DFT results

## BaCa₂Mg₉ [C2/m], point defect Cd_Mg (site 2 of 3), 1 in 27
r2SCAN results
mean density of states in a window of roughly ±0.4 eV centred on EF: 0.584 states/eV per atom

## Mo6BiSe8 [R-3], W substituting for Mo, 1 in 12
r2SCAN+rVV10 results
mean density of states in a window of roughly ±0.4 eV centred on EF: 0.362 states/eV per atom

## Bi₃Ca₉N₂ [P3̄m1]
LDA results
mean density of states in a window of roughly ±0.4 eV centred on EF: 0.380 states/eV per atom

## Ag₉Sr₃Zn₂ [Immm], point defect Ca_Sr (16-fold site), 16.7% Ca
r2SCAN+SOC results
mean density of states in a window of roughly ±0.4 eV centred on EF: 0.363 states/eV per atom

## LaYPd5Ga2 [P4/mmm], Si substituting for Ga, 1 in 8
SG4 results
mean density of states in a window of roughly ±0.4 eV centred on EF: 0.488 states/eV per atom

## AlC₃Hf₂Ta₂ [P6₃/mmc], point defect Ga_Al, 25% Ga
HISS results
mean density of states in a window of roughly ±0.4 eV centred on EF: 0.207 states/eV per atom

## AsC₂InTa₄ [P6̄m2], neutral point defect V_In, 32-atom cell
r2SCAN-L results
mean density of states in a window of roughly ±0.4 eV centred on EF: 0.372 states/eV per atom

## AsBiRu [P2₁/c]
r2SCAN results
mean density of states in a window of roughly ±0.4 eV centred on EF: 0.620 states/eV per atom

## Rh₄Sc₅Zr [P4/mmm], point defect Ti_Sc (site 1 of 3), 1 in 20
PBEsol results
mean density of states in a window of roughly ±0.4 eV centred on EF: 0.721 states/eV per atom

## NbMo11Al4 [I-42m], neutral Nb-on-Mo antisite (site 1 of 3), 32-atom cell
r2SCAN results
mean density of states in a window of roughly ±0.4 eV centred on EF: 0.384 states/eV per atom

## Al₃Pt [Cmcm], neutral point defect V_Al (12-fold site), 32-atom cell
PBEsol results
mean density of states in a window of roughly ±0.4 eV centred on EF: 0.312 states/eV per atom

## AlNbRu₂ [Fm3̄m], point defect Li_Nb, 25% Li
r2SCAN results
mean density of states in a window of roughly ±0.4 eV centred on EF: 0.583 states/eV per atom